ReNi (space group P4/mmm)
functional: DFT (r2SCAN)
shear modulus: 117 GPa
modulus of elasticity in tension: 312 GPa

AgGaO2 (space group Pna21)
functional: r2SCAN+rVV10
shear modulus: 15 GPa
modulus of elasticity in tension: 42 GPa

B1 Co1 Pr1 (space group P4/nmm)
functional: r2SCAN+rVV10
shear modulus: 44 GPa
modulus of elasticity in tension: 108 GPa

TaVC (space group P3m1)
functional: DFT-PBEsol
shear modulus: 120 GPa
modulus of elasticity in tension: 310 GPa

N6 Nb2 Pm3 (space group I4/mmm)
functional: DFT (r2SCAN)
shear modulus: 86 GPa
modulus of elasticity in tension: 221 GPa

Ca2VO3 (space group C2/m)
functional: r2SCAN+U
shear modulus: 91 GPa
modulus of elasticity in tension: 222 GPa

Zr5Al3N (space group P63/mcm)
functional: DFT (LDA)
shear modulus: 75 GPa
modulus of elasticity in tension: 188 GPa

Ti3NbIn2N2 (space group P3m1)
functional: DFT (r2SCAN)
shear modulus: 87 GPa
modulus of elasticity in tension: 220 GPa